Crystal, Symmetry, Case, Functional, Remark, Result
Mg2Ni3O8, C2/m, Pt on Ni's site, "r2SCAN, against HSE06's band edges", -, donor ionisation energy (EC − ED) 2.52 eV; depth of the deepest CTL from the closest band edge 0.09 eV
trigonal Ge2As2Se5, #164, Cu at an interstitial site (Cu_i), a hydrogen-like model (on r2SCAN+rVV10's band mass), a hydrogen-like estimate, donor ionisation energy (EC − ED) 0.00 eV; depth of the deepest CTL from the closest band edge 0.00 eV
monoclinic Ag2CdSiTe2Se2, #5, Ni at an interstitial site (Ni_i), "r2SCAN+rVV10, against HSE06's band edges", -, donor ionisation energy (EC − ED) 0.81 eV; depth of the deepest CTL from the closest band edge 0.52 eV
Zr3TiO8, I-42m, interstitial F, "r2SCAN, against HSE06's band edges", -, donor ionisation energy (EC − ED) 3.29 eV; acceptor charge transition level referenced to the VBM 1.84 eV; depth of the deepest CTL from the closest band edge 1.84 eV
monoclinic Cu2HgSiTe3S, #8, Cl at an interstitial site (Cl_i), "r2SCAN+rVV10, against HSE06's band edges", -, donor ionisation energy (EC − ED) 0.27 eV; acceptor charge transition level referenced to the VBM 0.52 eV; depth of the deepest CTL from the closest band edge 0.27 eV
wolframite-type GaTaO4, -, Na at an interstitial site (Na_i), "r2SCAN, against HSE06's band edges", -, donor ionisation energy (EC − ED) 0.54 eV; depth of the deepest CTL from the closest band edge 0.54 eV
monoclinic Ba2Y2O5, #12, F at an interstitial site (F_i), "r2SCAN, against HSE06's band edges", -, donor ionisation energy (EC − ED) 3.17 eV; depth of the deepest CTL from the closest band edge 1.18 eV; acceptor charge transition level referenced to the VBM 1.18 eV
tetragonal PbS2, #140, Pd at an interstitial site (Pd_i), "r2SCAN, against HSE06's band edges", -, donor ionisation energy (EC − ED) 0.44 eV; depth of the deepest CTL from the closest band edge 0.09 eV
BiCuOSe, P4/nmm, Ni on Cu's site, "r2SCAN, against HSE06's band edges", -, donor ionisation energy (EC − ED) 0.25 eV; depth of the deepest CTL from the closest band edge 0.25 eV; acceptor transition level of the dopant relative to the valence-band maximum 0.88 eV
tetragonal Cd3ZnTe4, #121, Na at an interstitial site (Na_i), a hydrogen-like model (on r2SCAN's band mass), a hydrogen-like estimate, donor ionisation energy (EC − ED) 0.01 eV; depth of the deepest CTL from the closest band edge 0.01 eV
orthorhombic Bi2ZrO5, #62, Mg at an interstitial site (Mg_i), "r2SCAN, against HSE06's band edges", -, donor ionisation energy (EC − ED) 0.07 eV; depth of the deepest CTL from the closest band edge 0.07 eV
cubic Bi12SnO20, #197, Fe at the Sn position (FeSn), "r2SCAN, against HSE06's band edges", -, donor ionisation energy (EC − ED) 2.22 eV; acceptor charge transition level referenced to the VBM 1.30 eV; depth of the deepest CTL from the closest band edge 1.30 eV; defect emission peak energy 1.13 eV
In2Se5, C2/m, Sb on Se's site, "r2SCAN+rVV10, against HSE06's band edges", -, donor ionisation energy (EC − ED) 0.67 eV; depth of the deepest CTL from the closest band edge 0.67 eV
orthorhombic Bi2O2S, #58, Sn at the Bi position (SnBi), "r2SCAN, against HSE06's band edges", -, donor ionisation energy (EC − ED) 0.35 eV; acceptor charge transition level referenced to the VBM 1.23 eV; depth of the deepest CTL from the closest band edge 0.35 eV
orthorhombic MgZnSe2, #31, As at the Se position (AsSe), "r2SCAN+rVV10, against HSE06's band edges", -, donor ionisation energy (EC − ED) 2.53 eV; acceptor charge transition level referenced to the VBM 1.02 eV; depth of the deepest CTL from the closest band edge 1.02 eV
rhombohedral Y3BiO6, #148, Cd at an interstitial site (Cd_i), "r2SCAN, against HSE06's band edges", -, donor ionisation energy (EC − ED) 2.60 eV; acceptor charge transition level referenced to the VBM 2.49 eV; depth of the deepest CTL from the closest band edge 1.35 eV
rhombohedral ZnIn4P4S, #160, Pt at the In position (PtIn), "r2SCAN+rVV10, against HSE06's band edges", -, donor ionisation energy (EC − ED) 1.27 eV; acceptor charge transition level referenced to the VBM 0.57 eV; depth of the deepest CTL from the closest band edge 0.57 eV
ν-DyBO3, P-1, interstitial Mg, "r2SCAN, against HSE06's band edges", 4f levels left out, donor ionisation energy (EC − ED) 2.83 eV; depth of the deepest CTL from the closest band edge 2.83 eV
triclinic Sc4Hf3O12, #2, Co at the Sc position (CoSc), "r2SCAN, against HSE06's band edges", -, donor ionisation energy (EC − ED) 4.65 eV; acceptor charge transition level referenced to the VBM 2.12 eV; depth of the deepest CTL from the closest band edge 2.12 eV
monoclinic Sn2Te5, #12, Li at an interstitial site (Li_i), a hydrogen-like model (on r2SCAN+rVV10's band mass), a hydrogen-like estimate, donor ionisation energy (EC − ED) 0.00 eV; depth of the deepest CTL from the closest band edge 0.00 eV
antiferroelectric PbZrO3, -, Fe at an interstitial site (Fe_i), "r2SCAN, against HSE06's band edges", -, donor ionisation energy (EC − ED) 0.68 eV; acceptor charge transition level referenced to the VBM 3.29 eV; depth of the deepest CTL from the closest band edge 1.77 eV
8-MnP4, #15, Ni at the Mn position (NiMn), "r2SCAN, against HSE06's band edges", -, donor ionisation energy (EC − ED) 0.78 eV; acceptor charge transition level referenced to the VBM 1.28 eV; depth of the deepest CTL from the closest band edge 0.78 eV; defect emission peak energy 0.77 eV; classical carrier capture barrier ΔEb 1.49 eV
Cu3VSe2S2, Cmm2, Ni on Cu's site, "r2SCAN, against HSE06's band edges", -, donor ionisation energy (EC − ED) 1.53 eV; depth of the deepest CTL from the closest band edge 0.75 eV; acceptor charge transition level referenced to the VBM 1.05 eV; classical carrier capture barrier ΔEb 4.76 eV; acceptor-related photoluminescence band maximum ħω_max 0.99 eV
sapphire (Al2O3), -, Ni at the Al position (NiAl), "r2SCAN, against HSE06's band edges", -, donor ionisation energy (EC − ED) 5.98 eV; acceptor charge transition level referenced to the VBM 2.77 eV; depth of the deepest CTL from the closest band edge 2.77 eV; defect emission peak energy 4.12 eV; classical carrier capture barrier ΔEb 3.50 eV